DFT results

Compound & Theory & Remark & Reaction energy with each species adsorbed separately [eV] \\
\hline
CH$_{3}$C(CH$_{2}$)CH$_{2}$* → CH$_{3}$C(CH)CH$_{2}$* + H* on the N-terminated ε-TaN(10$\bar{1}$1) surface & r²SCAN+rVV10//rev-vdW-DF2 & not checked against measurements & -0.82 \\